Calculated properties

At the r2SCAN on r2SCAN+rVV10 geometries level, Be_Ga at the 180° (21-30) domain wall in wurtzite GaN (IDB* inversion domain boundary, kinks every 2½ unit cells, wall step by motion of these kinks, defect charge -1, 1 defect per 87 Å² of wall) (remark: not checked against measurements; uncorrected for its images' field, which can attract the wall) shows a defect binding energy at the domain wall, where positive values favor binding of 0.144 eV and an unsigned energy difference of the defect between the two domains of 0.000 eV. At the HSE06 on r2SCAN+rVV10 geometries level, a vacant O site at the 180° domain wall lying in the (010) plane of the polar o-phase (Pca2₁) of HfO2 (with the tetragonal pattern reversed and the polar layers in register, which is locally Pbca, at -2% biaxial strain across the polar axis, charge +2, defect at (0.25, 0.75, 0.25) of the non-polar parent's cell, 3-fold O site, one defect per 52 Å² of wall) (remark: not checked against measurements; uncorrected for its images' field, which can attract the wall) shows a defect binding energy at the domain wall, where positive values favor binding of -0.003 eV and an unsigned energy difference of the defect between the two domains of 0.002 eV.